{"compound": "Tl2PaPuSe4", "space_group": "P2/m", "method": "r²SCAN+rVV10", "states at the Fermi level [per eV per atom]": 0.34}
{"compound": "Ti2FeRu2Rh3B2", "space_group": "Pbam", "method": "r2SCAN", "states at the Fermi level [per eV per atom]": 0.29}